First-principles data

formula	symmetry	case	theory	remark	result
Pb7S3Se3Te	P1	Bi substituting for Pb (site 2 of 7), 1 in 14	DFT (r2SCAN)	-	substitution energy 1.27 eV
tantalum(V) oxide	Pmmn	Pt dopant on a Ta site, 25% Pt doping	DFT-PBEsol	doubtful	net spin magnetic moment per cell 0.265 Bohr magnetons; largest on-site spin moment 0.129 Bohr magnetons
Hf6MnZn5	Immm	-	DFT (r2SCAN)	-	cell parameter a 4.614 Å; b 6.537 Å; c-axis length 13.78 Å; density 11.61 g/cm³; avg. NN distance rNN 2.784 Å; shortest nearest-neighbor distance 2.744 Å
Bi2Sb2Ga2Te9	-	Sn dopant on a Sb site in a sheet, 1-in-4 replacement	DFT-PBEsol	-	WF 4.81 eV
ScMnRh6	Pmmm	neutral Sc on the Mn site, 32-atom cell, μi = μi(pure element)	DFT-PBEsol	-	E_f -2.04 eV
V4N3 (100) surface	I4/mmm	6.1 Å thick	DFT (r2SCAN)	-	avg. NN distance rNN 1.937 Å; film thickness t from the outermost nuclear positions 4.345 Å; shortest nearest-neighbor distance 1.886 Å
CaPd4Al6	P-6m2	Ni dopant on a Pd site (9-fold site), 1-in-12 replacement	mBEEF	doubtful: it includes the strain energy of another functional's geometry	substitution energy 0.56 eV
K4CdBi2	R-3m	neutral Cd vacancy, 28-atom supercell	B1WC	-	calculated HOMO-LUMO energy gap ΔEHL 0.661 eV; net spin magnetic moment per cell 0.002 Bohr magnetons; largest on-site spin moment 0.000 Bohr magnetons
PtNi3 (010) surface	C2/m	7.8 Å thick	DFT-PBEsol	-	E_surf 2.52 J m-2
alpha-zirconium(II) iodide	P21/m	two-dimensional structure, 4L	DFT (LDA)	-	electron affinity χ 3.88 eV
RuFe2Al3 (110) surface	P4/mmm	6.2 Å thick	DFT (r2SCAN)	-	total magnetic moment per atom 0.70 μB per atom
wurtzite InP	P63mc	Nb substituting for In, 1 in 18	DFT-PBEsol	doubtful: the moment doesn't fit the electron count, so bands are partly filled on this k-mesh	net spin magnetic moment per cell 1.75 Bohr magnetons; largest on-site spin moment 0.893 Bohr magnetons
Ir3Zn	P-6m2	neutral Zn vacancy, 36-atom simulation cell, Ir-rich chemical potentials	DFT-PBEsol	-	E_f 1.49 eV
ordered Sn0.0625Ge0.75Si0.1875	Pm	Al dopant on a Ge site (site 9 of 12), 1-in-24 replacement	hybrid DFT (HSE06)	doubtful: the cell isn't fully relaxed	substitution energy 0.52 eV
Sc5SeS4	R-3m	Cl substituting for Se, 1 in 4	hybrid DFT (HSE06)	-	DOS within ~0.4 eV of EF 0.432 states/eV per atom
Sc2As	P4/nmm	(001) surface, 14.8 Å film	r2SCAN+D3(BJ)-ATM	-	WF 2.49 eV
Cd2Ir2AlSn3	Cm	-	PET-MAD-S 1.6 (machine-learned potential)	-	average volume per atom 19.8 A^3/atom
TiCoNiAl5	I4mm	-	DFT (r2SCAN)	-	DOS within ~0.4 eV of EF 0.394 states/eV per atom; ΔE_mix vs. I4/mmm TiNi2Al5 and I4/mmm TiCo2Al5 2.467 meV/atom
Y2Pt4InGa (10-10) surface	P-3m1	11.5 Å thick	optB86b-vdW	doubtful: it includes the strain energy of another functional's geometry	E_surf 1.85 J m-2
NbRu2Al (110) surface	P4/mmm	8.7 Å thick	MACE-MPA-0 (machine-learned potential)	-	E_surf 2.12 J m-2
AgCuAl	P21/m	(010) surface, 8.8 Å film	DFT-PBEsol	-	WF 4.67 eV
β-dibarium titanate	-	Bi dopant on a Ba site (8-fold site), 1-in-8 replacement	optB88-vdW	doubtful: it includes the strain energy of another functional's geometry	substitution energy 6.27 eV
BeAg2GeS4	I-4	-	PET-OMat-S (machine-learned potential)	-	heat of formation -0.45 eV per atom
Pb6SSe3Te2	C2/m	neutral Se-on-Pb antisite (site 2 of 2), 36-atom cell, from the pure elements	optB86b-vdW	doubtful: it includes the strain energy of another functional's geometry	E_f 1.89 eV